ordered W0.5Mo0.5O3 (Pmn2_1), (010) biaxial strain, ε = +2%; rev-vdW-DF2; hole conductivity effective mass (directional harmonic mean): 2.036 m0; E(ε) − E(0): 8.479 meV per atom; mean in-plane stress σ∥ (positive = tensile): 5.242 GPa
ScAlO3 (scandium aluminate) (Cc); DFT (PBE); hole conductivity effective mass (directional harmonic mean): 3.039 m0
SnSi7 (P-43m); DFT (PBE) (remark: doubtful: the gap is so narrow that the bands may be inverted); hole conductivity effective mass (directional harmonic mean): 0.207 m0
anduoite (ruthenium diarsenide), uniaxial strain ∥ [010]: +0.75%; DFT (PBEsol); hole conductivity effective mass (directional harmonic mean): 0.282 m0; E(ε) − E(0): 0.998 meV per atom; uniaxial tensile stress (negative in compression): 2.667 GPa
Cd3ZnTe2Se2 (Pm), -1.5% biaxial strain in the (001) plane; PBE+D4; hole conductivity effective mass (directional harmonic mean): 0.162 m0
InGa2PAs2 (Imm2); DFT (PBEsol); hole conductivity effective mass (directional harmonic mean): 0.088 m0; VRH shear modulus G: 39.09 GPa; aggregate Young's modulus Y (VRH): 98.56 GPa; Poisson's ratio (Voigt–Reuss–Hill average): 0.261; hardness (Vickers, empirical estimate): 5.903 GPa
GaB2N2P (P3m1), at 16 GPa; DFT (PBEsol); hole conductivity effective mass (directional harmonic mean): 0.368 m0
SrC2N2Se2 (C2/c), uniaxial strain ∥ [001]: -3.6%; PBE+D3(BJ) (remark: doubtful); hole conductivity effective mass (directional harmonic mean): 2.132 m0